r2SCAN meta-GGA gives AgAl(SeO<sub>3</sub>)<sub>2</sub> (space group Pna2<sub>1</sub>) a mean electron effective mass of 1.20 m_e.

r2SCAN meta-GGA gives K<sub>2</sub>DyHoO<sub>4</sub> (space group P2/m) a mean electron effective mass of 0.69 m_e.

r²SCAN+U+rVV10 gives Tl<sub>5</sub>CoCl<sub>8</sub> (space group I-4m2) a mean electron effective mass of 24.00 m_e.

r²SCAN+rVV10 gives Cs2CaGeCl6 (space group Fm-3m) a mean electron effective mass of 0.69 m_e.

r2SCAN meta-GGA predicts that paracelsian (BaAl<sub>2</sub>Si<sub>2</sub>O<sub>8</sub>) has a mean electron effective mass of 0.48 m_e.

r2SCAN meta-GGA predicts that SrO<sub>2</sub> (space group I4/mmm) has a mean electron effective mass of 0.60 m_e.

r2SCAN meta-GGA predicts that SrYBS<sub>4</sub> (space group P2<sub>1</sub>/m) has a mean electron effective mass of 0.75 m_e.

r²SCAN+rVV10 gives Th<sub>2</sub>H<sub>2</sub>TeS<sub>2</sub> (space group R-3m) a mean electron effective mass of 2.50 m_e.

r2SCAN meta-GGA gives AlMo<sub>4</sub>S<sub>8</sub> (space group R3m) a mean electron effective mass of 11.00 m_e.

r²SCAN+U gives RbIn2UBr6 (space group R3) a mean electron effective mass of 2.20 m_e.

r2SCAN meta-GGA predicts that KBi2CuS4 (space group Cmc21) has a mean electron effective mass of 0.35 m_e.

r2SCAN meta-GGA gives Zn4MnSe5 (space group R3m) a mean electron effective mass of 0.16 m_e.

r²SCAN+rVV10 gives AgNbS<sub>3</sub> (space group P-1) a mean electron effective mass of 0.40 m_e.

r²SCAN+U gives FePaMoO<sub>6</sub> (space group P-31c) a mean electron effective mass of 1.30 m_e.

r2SCAN meta-GGA predicts that MnAlSi (space group Pnma) has a mean electron effective mass of 1.30 m_e.

r²SCAN+rVV10 gives C<sub>11</sub>H<sub>23</sub>N<sub>3</sub>OS<sub>2</sub> (space group P-1) a mean electron effective mass of 6.10 m_e.

r²SCAN+rVV10 gives SeF (space group P1) a mean electron effective mass of 0.41 m_e.

r²SCAN+rVV10 predicts that ordered Cs<sub>1.5</sub>Li<sub>0.5</sub>MgCl<sub>4</sub> (space group P-3m1) has a mean electron effective mass of 0.44 m_e.

r²SCAN+rVV10 predicts that GaGeCl (space group Cmcm) has a mean electron effective mass of 0.18 m_e.

r²SCAN+U gives TlUV<sub>2</sub>O<sub>8</sub> (space group P-3m1) a mean electron effective mass of 1.80 m_e.

r²SCAN+rVV10 gives Ca<sub>3</sub>Th<sub>2</sub>PuAs<sub>6</sub> (space group C2/m) a mean electron effective mass of 7.80 m_e.

r2SCAN meta-GGA predicts that Pb<sub>7</sub>TeO<sub>13</sub> (space group R3m) has a mean electron effective mass of 0.53 m_e.

r²SCAN+U gives Na<sub>3</sub>GdMn<sub>3</sub>O<sub>3</sub>(AsO<sub>4</sub>)<sub>3</sub> (space group P6<sub>3</sub>/m) a mean electron effective mass of 2.80 m_e.

r2SCAN meta-GGA predicts that Na<sub>4</sub>MgGe<sub>2</sub>Se<sub>6</sub> (space group C2) has a mean electron effective mass of 0.79 m_e.